{"compound": "NbZn13", "space_group": "C2/m, #12", "method": "r2SCAN meta-GGA", "minimum Zn–Zn interatomic distance [angstrom]": 2.54, "minimum niobium–zinc bond distance d_min [angstrom]": 2.68}
{"compound": "Ga2AtBr", "space_group": "C2/m, #12", "method": "r2SCAN+rVV10", "mean Bader basin volume V_Bader of Ga [Å3]": 21.8, "mean Bader basin volume V_Bader of At [Å3]": 54.0, "mean Bader basin volume V_Bader of Br [Å3]": 40.1}
{"compound": "SrMg3Cu2", "space_group": "P6/mmm", "method": "r2SCAN meta-GGA", "bulk modulus K [GPa]": 46}
{"compound": "Sc2Zr3Zn2", "space_group": "R3m, #160", "method": "r2SCAN meta-GGA", "mean Bader basin volume V_Bader of Sc [Å3]": 13.2, "mean Bader basin volume V_Bader of Zr [Å3]": 23.0, "mean Bader basin volume V_Bader of Zn [Å3]": 24.8}
{"compound": "tetragonal tin monophosphide", "method": "r2SCAN meta-GGA", "Sn-site V_zz [×10²¹ V/m²]": -2.90, "Sn quadrupolar asymmetry parameter η_Q": 0.00, "P-site V_zz [×10²¹ V/m²]": -2.13, "P quadrupolar asymmetry parameter η_Q": 0.00}
{"compound": "YAl2N3", "space_group": "Cmc21, #36", "method": "r2SCAN meta-GGA", "K/μ": 2.14, "v_l [km/s]": 8.33, "v_t [km/s]": 4.47, "average elastic wave velocity v_m [km/s]": 4.99, "Debye temperature T_D [K]": 641, "minimum lattice thermal conductivity [W m-1 K-1]": 1.8}
{"compound": "Sc2Rh12P7", "space_group": "P-6, #174", "method": "r2SCAN meta-GGA", "interband ε_2 at 0.5 eV": 41, "interband ε_2 at 0.75 eV": 29, "interband ε_2 at 1 eV": 23, "interband ε_2 at 1.25 eV": 21, "interband ε_2 at 1.5 eV": 20, "interband ε_2 at 2 eV": 20}
{"compound": "Co2PdPt2", "space_group": "C2/m, #12", "method": "r2SCAN meta-GGA", "magnetic polarization J [T]": 0.88, "DOS spin polarization at E_F [%]": -62}
{"compound": "BaNi4In6", "space_group": "I-42m", "method": "r2SCAN meta-GGA", "remark": "metallic, and in good metals electrons carry most of the heat", "K/μ": 1.73, "v_l [km/s]": 4.28, "v_t [km/s]": 2.45, "average elastic wave velocity v_m [km/s]": 2.72, "Debye temperature T_D [K]": 297, "minimum lattice thermal conductivity [W m-1 K-1]": 0.69}
{"compound": "Mg2Cd2O3(OH)2", "space_group": "P-3m1, #164", "method": "r2SCAN+rVV10", "electron DOS mass m_de [m_e]": 0.39, "effective density of states in the conduction band at 300 K [cm^-3]": 6e+18, "energy distance from the lowest conduction band to the next [eV]": 2.03, "effective hole mass [m_e]": 3.0, "m*_DOS,h [m_e]": 5.8, "effective density of states in the valence band at 300 K [cm^-3]": 3.5e+20}
{"compound": "C13H21ClO4", "space_group": "P-1", "method": "r2SCAN+rVV10", "C24 [GPa]": -1.5, "C25 [GPa]": 0.4, "C26 [GPa]": -3.5, "C34 [GPa]": -0.2, "C35 [GPa]": 0.8, "C36 [GPa]": -1.3}
{"compound": "AcZrRuO6", "space_group": "P312", "method": "r2SCAN meta-GGA", "magnitude of the spin contribution to the ruthenium magnetic moment in the presence of SOC [μB]": 1.62}
{"compound": "triple perovskite NaBa3Os2O9", "method": "r2SCAN meta-GGA", "DOS at E_F [per eV per atom]": 0.31}
{"compound": "Sr5Ca2", "space_group": "C2/c, #15", "method": "r2SCAN meta-GGA", "C44 [GPa]": 6.1, "C55 [GPa]": 11.4, "C66 [GPa]": 6.2, "C15 [GPa]": 2.4, "C25 [GPa]": -5.6, "C35 [GPa]": 1.8}
{"compound": "β-sodium aluminum hexafluoride", "space_group": "Immm, #71", "method": "r2SCAN meta-GGA", "average net Bader charge per Na atom [e]": 0.92, "average net Bader charge per Al atom [e]": 2.63, "average net Bader charge per F atom [e]": -0.90}
{"compound": "In3ThCl7", "space_group": "Cm, #8", "method": "r2SCAN+rVV10", "minimum thorium–chlorine bond distance d_min [angstrom]": 2.68, "minimum indium–chlorine bond distance d_min [angstrom]": 2.90}
{"compound": "Hf5Rh4Cu", "space_group": "P4/mmm, #123", "method": "r2SCAN meta-GGA", "CIE 1976 lightness": 74, "a*": 8, "colour coordinate b*": 20, "C*": 22}
{"compound": "Cs2SeBr6 (cesium hexabromoselenate(IV))", "space_group": "Fm-3m, #225", "method": "r2SCAN with spin–orbit coupling", "spin-orbit splitting energy Δ_0 of the valence band [eV]": 0.26, "valence-band spin splitting Δ_v [meV]": 0.00, "valence-band spin-splitting coefficient α [eV Å]": 0.00, "spin splitting of the conduction band [meV]": 0.00, "conduction-band spin-splitting coefficient α [eV Å]": 0.00}
{"compound": "Ca3IrGa3Ge2", "space_group": "P-62m, #189", "method": "r2SCAN meta-GGA", "bulk modulus K [GPa]": 74}
{"compound": "Ca5Ge2N6", "space_group": "C2/m, #12", "method": "r2SCAN meta-GGA", "E_above_hull [meV/atom]": 0.0, "E_coh [eV/atom]": 4.54, "density [g cm⁻³]": 3.68}
{"compound": "Ba(VO)2(PO4)2", "space_group": "P21/c, #14", "method": "r2SCAN+U", "bulk modulus K [GPa]": 79}
{"compound": "NaLi2PaS4", "space_group": "P2/m", "method": "r2SCAN meta-GGA", "minimum protactinium–sulfur bond distance d_min [angstrom]": 2.55, "minimum lithium–sulfur bond distance d_min [angstrom]": 2.56, "minimum sodium–sulfur bond distance d_min [angstrom]": 2.75}
{"compound": "Li2FeI4", "space_group": "P-42m, #111", "method": "r2SCAN+U+rVV10", "valence-band separation E_v1 − E_v2 within the VBM spin channel [eV]": 0.05}
{"compound": "YRhAl", "space_group": "Pnma, #62", "method": "r2SCAN meta-GGA", "ε′(633 nm)": -1.3, "ε_2 at 633 nm": 17}